First-principles data

rutile cobalt(II) fluoride (110)/orthorhombic TcP3(100) interface by r²SCAN+rVV10 with HSE06 band edges → VBO (film − the substrate) -1.38 eV, CBO (film − the substrate) 2.63 eV
bilayer with tungsten disulfide on top of arsenene by r²SCAN+rVV10 with HSE06 band edges (remark: this method failed a lab check: barrier for holes) → VBO (bottom layer − the top layer) 0.161 eV